Computed values

r²SCAN run on calcium oxide (CaO3) (space group Aea2) finished: B0 = 81 GPa
r²SCAN run on Hf-Ti-Sn compound HfTi2Sn (space group Cmcm) finished: B0 = 112 GPa